Calculated properties

a free-standing (-111) film of 4 cation layers cut from monoclinic (P21/c) HfO2, bare | HSE06 on r2SCAN+rVV10 geometries (remark: not checked against measurements) | surface energy (mean of both faces): 1.1 J/m2 | energy relative to the bulk monoclinic (P21/c) phase: 382.2 meV per cation | magnitude of the difference between its faces' vacuum levels: 0.00 eV
freestanding Hf0.5Zr0.5O2 membrane with (001) faces and 6 cation layers, derived from the tetragonal P42/nmc polymorph, cations ordered in alternating Hf and Zr planes, 2 HF added to each face of the 26 Å² surface cell, Miller indices for a 3.6 × 3.6 × 5.2 Å cell | HSE06 on r2SCAN+rVV10 geometries (remark: not checked against measurements; it may have no barrier to the lower form; only metastable) | surface energy (mean of both faces, relative to the crystal and free HF at 0 K): -0.5 J/m2 | energy relative to the bulk monoclinic (P21/c) phase and free HF at 0 K: -1.5 meV per cation | energy change from the bare film (per HF taken up, negative if favorable): -1.416 eV